First-principles data

When IrCuAl2 in P63mc is calculated with PBEsol (remark: without LO-TO splitting), the highest zone-center phonon is 385 cm⁻¹. We ran HSE06 on tetragonal Cu2AlGaSe4 in I-4, tetragonal (remark: without LO-TO splitting) and found that its highest zone-center phonon is 353 cm⁻¹. We ran PBEsol on orthorhombic Nb4MoN5 in Amm2, orthorhombic (remark: without LO-TO splitting) and found that its highest zone-center phonon is 584 cm⁻¹. When hexagonal AgCuGa2O4 in P-6m2, hexagonal (-3.6% equibiaxial strain in (0001)) is calculated with LDA+U (remark: without LO-TO splitting), the highest zone-center phonon is 769 cm⁻¹. We ran SevenNet-l3i5 (machine-learned potential) on rhombohedral In5N4P in R3m, rhombohedral (remark: without LO-TO splitting) and found that its highest zone-center phonon is 532 cm⁻¹. We ran PBEsol on tetragonal Rb5AuO2Te in P4/mmm, tetragonal (remark: without LO-TO splitting) and found that its highest zone-center phonon is 585 cm⁻¹. When rhombohedral Al4NP2As in R3m, rhombohedral (with the lattice vectors of Ga4NP2As) is calculated with GFN1-xTB (tight binding) (remark: without LO-TO splitting), the highest zone-center phonon is 523 cm⁻¹. We ran PET-MAD-S 1.6+D3(BJ) (machine-learned potential) on monoclinic LaSc2F3At6 in Cm, monoclinic (with the lattice vectors of LaY2F3At6) (remark: doubtful: a control may not isolate what it is meant to, or may not be quite as described; without LO-TO splitting) and found that its highest zone-center phonon is 387 cm⁻¹. We ran r2SCAN on orthorhombic Sc4Sb3S in Cmmm, orthorhombic (remark: without LO-TO splitting) and found that its highest zone-center phonon is 263 cm⁻¹. We ran r2SCAN on tetragonal KTlH2Br4 in I422, tetragonal (with the lattice vectors of KTlH2Cl4) (remark: without LO-TO splitting) and found that its highest zone-center phonon is 987 cm⁻¹. When rhombohedral Ti3Si4C7 in R3m, rhombohedral (+1% equibiaxial strain in (10-10)) is calculated with PBEsol (remark: without LO-TO splitting), the highest zone-center phonon is 830 cm⁻¹. We ran r2SCAN on Sc4InGaN6 in P2/m (remark: without LO-TO splitting) and found that its highest zone-center phonon is 669 cm⁻¹.